- the gas-phase reaction NiCl2 + SiH4 → NiHCl + SiH3Cl: CCSD(T)//PBE0-D3(BJ) (remark: not checked against measurements; the saddle lies below the separated products; the program warned about an electronic state; oxidative addition wasn't searched) activation enthalpy at 298 K (one step, from separated reactants) 49.5 kJ/mol
- gas-phase reaction C6H5NH2 + cyclo[OSiH2OSiH2] → C6H5NHSiH2OSiH2OH, second reactant: a molecular model of a siloxane ring of two Si; surface modeled: silica: PBE0-D3(BJ)//ωB97X-D3(BJ) (remark: not checked against measurements) activation enthalpy at 298 K (from separated reactants, singlet path) 37.0 kJ/mol
- gas-phase reaction ZrCl3(OMe) → ZrHCl3 + HCHO: CCSD(T)//PBE0-D3(BJ) (remark: not checked against measurements; the saddle lies below the separated products) activation enthalpy at 298 K (one step) 250.2 kJ/mol
- the gas-phase reaction ZrCl3(NMe2) → ZrHCl3 + MeN=CH2: ωB97M-V//PBE0-D3(BJ) (remark: not checked against measurements; the saddle lies below the separated products) activation enthalpy at 298 K (one step) 182.8 kJ/mol, Gibbs energy of activation at 298 K and 1 bar (one step) 185 kJ/mol, Gibbs energy of activation at 500 K and 1 bar (one step) 185 kJ/mol, Gibbs energy of activation at 700 K and 1 bar (one step) 186 kJ/mol